Simulation summary

amorphous HfAl2O5, reaction Hf-O + HCl → Hf-Cl + H-O of one molecule with one Hf-O bond, at one 2.27 Å bond picked as typical, with the attacked Hf bonded to 7 O, and the leaving O to 3 Al and 1 Hf at angles of 79°, 100° and 125° to the bond, before the molecule comes
functional: r2SCAN+rVV10
remark: a learned potential made the glass
Bader atomic charge Q of the attacked hafnium centre: 2.63 e
AIM charge on the departing oxygen atom: -1.60 e

non-crystalline La2Hf2O7, reaction Hf-O + HF → Hf-F + H-O of one molecule with one Hf-O bond, at one 2.27 Å bond picked for a low transition state, with the attacked Hf bonded to 6 O, and the leaving O to 2 Hf and 2 La at angles of 90°, 97° and 171° to the bond, before the molecule comes
functional: r2SCAN+rVV10
remark: a learned potential made the glass
Bader atomic charge Q of the attacked hafnium centre: 2.55 e
AIM charge on the departing oxygen atom: -1.36 e

amorphous HfSiO4, reaction Hf-O + HBr → Hf-Br + H-O of one molecule with one Hf-O bond, at one 2.11 Å bond picked as typical, with the attacked Hf bonded to 6 O, and the leaving O to 1 Si and 2 Hf at angles of 92° and 135° to the bond, with the molecule beside it, before it reacts
functional: r2SCAN+rVV10
remark: a learned potential made the glass
Bader atomic charge Q of the attacked hafnium centre: 2.68 e
AIM charge on the departing oxygen atom: -1.50 e
atoms-in-molecules (AIM) net charge of the molecule's bromine: -0.11 e
partial charge (Bader) on the transferred H: 0.16 e

non-crystalline Hf2Si2O5N2, reaction Hf-N + HCl → Hf-Cl + H-N of one molecule with one Hf-N bond, at one 2.01 Å bond picked for a low transition state, with the attacked Hf bonded to 3 O and 2 N, and the leaving N to 4 Hf at angles of 96°, 103° and 151° to the bond, before the molecule comes
functional: r2SCAN+rVV10
remark: a learned potential made the glass
Bader atomic charge Q of the attacked hafnium centre: 2.42 e
AIM charge on the departing nitrogen atom: -1.72 e